DFT results

face-centered cubic Rh, Cr$_{\mathrm{Rh}}$-V$_{\mathrm{Rh}}$, ground-state configuration along the migration path by DFT (PBEsol) → local moment of the impurity atom 1.0 μ_B, ΔM$_{tot}$ (defective minus pristine cell) 0.5 μ_B
hcp Co (space group P63/mmc), Ir on Co's site by DFT (PBEsol) → local moment of the impurity atom 0.4 μ_B, ΔM$_{tot}$ (defective minus pristine cell) -1.4 μ_B
Au (space group Fm-3m), Re on Au's site by DFT (PBEsol) → local moment of the impurity atom 0.9 μ_B, ΔM$_{tot}$ (defective minus pristine cell) 1.4 μ_B
Ag (space group Fm$\bar{3}$m), Ti$_{\mathrm{Ag}}$ by RPBE → local moment of the impurity atom 1.3 μ_B, ΔM$_{tot}$ (defective minus pristine cell) 1.8 μ_B